First-principles data

| formula | symmetry | method | result |
|---|---|---|---|
| Sc2SnSb | R-3m | PBEsol | density of electronic states g(E) within roughly 0.2 eV on either side of the Fermi level 0.396 states/eV per atom; Fermi-surface average of vF 5.791 10⁵ m/s |
| tetragonal intermetallic ZnSnBi2 | I-42d, no. 122 | r²SCAN | V/N 35 Å^3/atom |